Calculated properties

YTiGe3 in P63/mmc
functional: r2SCAN
reflectance at 450 nm: 54 %
reflectance at 550 nm: 50 %
reflectance at 633 nm: 49 %
reflectance at 650 nm: 50 %

BaSnI4 in C2/m
functional: r²SCAN with spin–orbit coupling
valence-band spin splitting Δv: 0.00 meV
linear spin-splitting coefficient for holes: 0.00 eV Å
CB spin splitting: 0.00 meV
spin-splitting coefficient α for conduction electrons: 0.00 eV Å

Y3In3PaSe8 in R-3m
functional: r²SCAN+rVV10
E_hull: 48 meV atom⁻¹
cohesive energy: 4.80 eV per atom
D_calc: 5.44 g/cm³
formation energy with SOC: -1.502 eV per atom

ScGaCr2O6 in R3
functional: r²SCAN+U
elastic constant C11: 374 GPa
elastic constant C12: 172 GPa
elastic constant C13: 149 GPa
elastic constant C33: 315 GPa
elastic constant C44: 117 GPa
elastic constant C14: -3.1 GPa

Ni3Pt2 in P21/m
functional: r2SCAN
Ni 3d orbital occupancy per atom: 8.7
occupied Ni 3d band centre relative to EF: -2.20 eV
Pt 5d orbital occupancy per atom: 9.0
occupied Pt 5d band centre relative to EF: -3.73 eV

Cs4BaV6O18 in R3c
functional: HSE06
calculated energy band gap: 4.65 eV

NaLiO2 in P6_3/mmc
functional: HSE06
calculated energy band gap: 3.71 eV

Nd2Hf2O5S2 in I4/mmm
functional: r2SCAN
remark: 4f levels left out
E_hull: 0.0 meV atom⁻¹
D_calc: 6.90 g/cm³
formation energy with SOC: -3.389 eV per atom

CuAg2In4 in C2/m
functional: r2SCAN
shear modulus μ: 19.2 GPa
elastic modulus: 52.6 GPa
Poisson's ratio ν: 0.37
D_calc: 8.30 g/cm³
bulk modulus B: 66.9 GPa
universal anisotropy: 0.51

C16H38I2N4O2 in P-1
functional: r²SCAN+rVV10
average C Bader charge: 0.19 e
average H Bader charge: 0.15 e
average O Bader charge: -1.22 e
average N Bader charge: -1.20 e
average I Bader charge: -0.72 e

Y2GeO5 in P2_1/c
functional: r2SCAN
Ge-site Vzz: 8.19 ×10²¹ V/m²
asymmetry parameter of the electric field gradient at Ge: 0.77
Ge NQCC (absolute value): 38.8 MHz
highest ν_NQR(Ge): 6.15 MHz

CaZrGeO5 in P-1
functional: r2SCAN
E_hull: 10 meV atom⁻¹
cohesive energy: 6.21 eV per atom
D_calc: 4.43 g/cm³

Li2Mg6Au in P-3m1
functional: r2SCAN
Au-5d N(EF) per eV per Au atom: 0.031

breithauptite (NiSb) in P63/mmc
functional: r2SCAN
bare conduction-electron plasma energy Ep: 6.43 eV
minimum principal-axis bare plasma energy ħω_p,min: 6.14 eV
lowest plasmon energy: 17.32 eV
quasi-static Q_LSPR (−ε1/ε2) at 633 nm: 0.41
solar absorptance of an opaque sample: 37 %
visible light transmittance of a 10 nm film: 33 %

CsRbPuBr6 in Cc
functional: r²SCAN+U
average Bader volume of Cs: 39.6 Å3
average Bader volume of Rb: 32.2 Å3
average Bader volume of Pu: 19.0 Å3
average Bader volume of Br: 41.3 Å3

Cu6ZnGa2 in C2/m
functional: r2SCAN
average Cu Bader charge: -0.10 e
average Zn Bader charge: 0.20 e
average Ga Bader charge: 0.20 e

Ca8PtAg2 in C2/m
functional: r2SCAN
volume: 30.9 Å^3/atom

Fr2LiRh3F12 in R-3m
functional: r²SCAN with spin–orbit coupling
valence-band spin splitting Δv: 0.00 meV
linear spin-splitting coefficient for holes: 0.00 eV Å
CB spin splitting: 0.00 meV
spin-splitting coefficient α for conduction electrons: 0.00 eV Å

ScMg6Ag in P-6m2
functional: r2SCAN
Sc-3d N(EF) per eV per Sc atom: 1.52
Ag-4d N(EF) per eV per Ag atom: 0.042

Sr2PbTiO6 in P2_1/c
functional: r2SCAN
Pb 6s orbital occupancy per atom: 0.9
occupied Pb 6s band center relative to the valence band maximum: -6.94 eV
Pb 6p orbital occupancy per atom: 0.9
occupied Pb 6p band center relative to the valence band maximum: -3.41 eV
Ti 3d orbital occupancy per atom: 2.0
occupied Ti 3d band center relative to the valence band maximum: -2.68 eV

Hf2Fe in I4/mcm
functional: r2SCAN
density of states at the Fermi energy: 0.84 per eV per atom

YMg7 in I4/mmm
functional: r2SCAN
reflectance at 450 nm: 75 %
reflectance at 550 nm: 75 %
reflectance at 633 nm: 75 %
reflectance at 650 nm: 75 %

Ag6TeF12 in R-3
functional: r2SCAN
volume: 15.5 Å^3/atom

In14SnBi in P4/mmm
functional: r2SCAN
Sn 5p orbital occupancy per atom: 2.3
occupied Sn 5p band centre relative to EF: -3.01 eV
Bi 6s orbital occupancy per atom: 1.8
occupied Bi 6s band centre relative to EF: -10.64 eV
Bi 6p orbital occupancy per atom: 3.0
occupied Bi 6p band centre relative to EF: -2.94 eV

RaPuS3 in Pnma
functional: r²SCAN+rVV10
Pu local moment: 3.97 μB

HfZr2TiO in P4/mmm
functional: r2SCAN
Zr NQCC (absolute value): 7.94 MHz
highest ν_NQR(Zr): 2.35 MHz
Ti-site Vzz: -1.20 ×10²¹ V/m²
asymmetry parameter of the electric field gradient at Ti: 0.00
Ti NQCC (absolute value): 7.18 MHz
highest ν_NQR(Ti): 1.54 MHz

BaAl2O4 in P6322
functional: r2SCAN
Al NQCC (absolute value): 2.44 MHz
highest ν_NQR(Al): 0.733 MHz

Li5CrBr8 in Cmmm
functional: r²SCAN+U shifted to the HSE06 gap
refractive index na at 589 nm: 1.96
real part of the refractive index for E ∥ b at 589 nm: 1.96
index of refraction for c-polarized light (589 nm): 1.97

HfVAl in Amm2
functional: r2SCAN
Fermi-level DOS including spin-orbit effects: 0.73 per eV per atom
cohesive energy with SOC: 5.07 eV per atom

Rb2PuO2Cl4 in C2/m
functional: r²SCAN+rVV10
density of states effective mass for electrons: 16 m_0
conduction band effective density of states Nc at 300 K: 1.6e+21 per cm³
spacing of the two lowest conduction bands in the spin channel of the CBM: 0.17 eV
effective hole mass: 3.5 m_0
DOS effective mass m*_DOS (holes): 5.0 m_0
hole effective density of states (Nv) at 300 K: 2.8e+20 per cm³

Tl3Tm2ScTe6 in C2/m
functional: r²SCAN+rVV10
electron effective mass along [100]: 0.45 m_0
electron effective mass along b: 0.52 m_0
effective electron mass along c*: 10 m_0

Sc4Ni2PtAu in R-3m
functional: r2SCAN
shear modulus μ: 44.1 GPa
elastic modulus: 118 GPa
Poisson's ratio ν: 0.34
D_calc: 8.33 g/cm³
bulk modulus B: 122 GPa
universal anisotropy: 0.00